Calculated properties

LDA+SOC gives TaReTe4 (space group P-6m2) a density of electronic states g(E) within roughly 0.2 eV on either side of the Fermi level of 0.756 states/eV per atom.
RPBE predicts that hcp lutecium (at 6 GPa) has a density of electronic states g(E) within roughly 0.2 eV on either side of the Fermi level of 1.623 states/eV per atom.
LAK gives W2MoTiSi5 (space group Cm) (remark: doubtful: the average over energy may be far from the value at the Fermi level itself, and can even change the other way) a density of electronic states g(E) within roughly 0.2 eV on either side of the Fermi level of 0.106 states/eV per atom.
AM05 gives cadmium monoxide (space group Fm-3m) a density of electronic states g(E) within roughly 0.2 eV on either side of the Fermi level of 0.050 states/eV per atom, a Voigt–Reuss–Hill shear modulus of 46.41 GPa, a modulus of elasticity (Hill average) of 125.3 GPa, an elastic stiffness coefficient c11 of 202.7 GPa, an elastic stiffness coefficient c12 of 107.8 GPa and an elastic stiffness coefficient c44 of 45.75 GPa.
optB88-vdW gives HfAlC2 (space group R-3m) (+1% biaxial strain in the (0001) plane) a density of electronic states g(E) within roughly 0.2 eV on either side of the Fermi level of 0.535 states/eV per atom and a ⟨vF⟩ of 4.509 10⁵ m/s.
PBE+D3(BJ) predicts that NbMoS4 (space group P-6m2) (+1.5% uniaxial strain along [11-20]) has a density of electronic states g(E) within roughly 0.2 eV on either side of the Fermi level of 0.436 states/eV per atom, an energy difference ΔE with respect to the unstrained lattice of 2.034 meV atom⁻¹ and a stress along the uniaxial loading direction (positive for tension) of 2.611 GPa.
r²SCAN gives ordered Ta0.5Nb0.5Ru3 (space group P4/mmm) (+3.6% shear strain between [001] and [110]) a density of electronic states g(E) within roughly 0.2 eV on either side of the Fermi level of 1.096 states/eV per atom, an energy difference ΔE with respect to the unstrained lattice of 11.06 meV atom⁻¹ and a σ_shear of 6.590 GPa.
PBEsol predicts that O3-NaVS2 has a density of electronic states g(E) within roughly 0.2 eV on either side of the Fermi level of 1.055 states/eV per atom, a ⟨vF⟩ of 0.835 10⁵ m/s, a spin polarization near the Fermi level of 99.19 %, a maximum spin magnetic moment on a single atom of 1.818 μB and an E − E(R3m) of -14.53 meV atom⁻¹.
PBEsol predicts that PtNi3 (space group Cmmm) has a density of electronic states g(E) within roughly 0.2 eV on either side of the Fermi level of 1.602 states/eV per atom, a spin polarization near the Fermi level of -67.58 % and a maximum spin magnetic moment on a single atom of 0.753 μB.
RPBE predicts that Mg2ZnPb2 (space group P2/c) (on the lattice of Mg2ZnSn2) (remark: doubtful) has a density of electronic states g(E) within roughly 0.2 eV on either side of the Fermi level of 0.421 states/eV per atom.
PBEsol gives ordered Pd2Ge0.5Si0.5 (space group P-6m2) (at 3 GPa) a density of electronic states g(E) within roughly 0.2 eV on either side of the Fermi level of 0.500 states/eV per atom.
PBE predicts that rock-salt TiB (space group Fm-3m) has a density of electronic states g(E) within roughly 0.2 eV on either side of the Fermi level of 0.613 states/eV per atom and a ⟨vF⟩ of 5.687 10⁵ m/s.
PBE predicts that TaNiGe2Si2 (space group F222) (on the lattice of VNiGe2Si2) has a density of electronic states g(E) within roughly 0.2 eV on either side of the Fermi level of 0.597 states/eV per atom.
PBE predicts that ReAg (space group Cmmm) has a density of electronic states g(E) within roughly 0.2 eV on either side of the Fermi level of 0.808 states/eV per atom and a ⟨vF⟩ of 5.264 10⁵ m/s.
PBEsol gives Sn4PbGe3 (space group Pm) (+1.5% shear strain between [010] and [001]) a density of electronic states g(E) within roughly 0.2 eV on either side of the Fermi level of 0.111 states/eV per atom, an energy difference ΔE with respect to the unstrained lattice of 0.360 meV atom⁻¹ and a σ_shear of 0.247 GPa.
PBE gives an isolated sheet of HfTiSe2Te2 (on the lattice of HfZrSe2Te2) (remark: doubtful) a density of electronic states g(E) within roughly 0.2 eV on either side of the Fermi level of 0.239 states/eV per atom.